HSE run on BaAu₂Te₂ (Pnma) finished: computed Eg^dir = 0.85 eV
HSE run on Tl₅InTe₃ (P31m) finished: computed Eg^dir = 0.21 eV
r²SCAN+U run on B8 manganese(II) oxide finished: computed Eg^dir = 2.70 eV
r²SCAN run on bismuth scandate (R3c) finished: computed Eg^dir = 3.69 eV
HSE run on Cs2PbCuCl6 (I4/mmm) finished: computed Eg^dir = 0.67 eV
GGA-PBE run on ordered Hf₀.₅Zr₀.₅Cl₄ (Pma2) finished: computed Eg^dir = 3.21 eV
r²SCAN+rVV10 run on TlInCl₂ (Fm3̄m) finished: computed Eg^dir = 1.77 eV
HSE run on LiSrC₂N (P1) finished: computed Eg^dir = 3.67 eV
HSE run on KAlH3 (R-3m) finished: computed Eg^dir = 4.20 eV
HSE run on K₂SiBr₆ (Fm3̄m) finished: computed Eg^dir = 2.39 eV
HSE run on Zn₄GaAsS₄ (I4̄) finished: computed Eg^dir = 2.48 eV
HSEsol run on Hg₂MoSe₂ (R3m) finished: computed Eg^dir = 0.90 eV, density = 9.73 g/cm³, signed distance to the hull of all other phases (positive above) = 35 meV/atom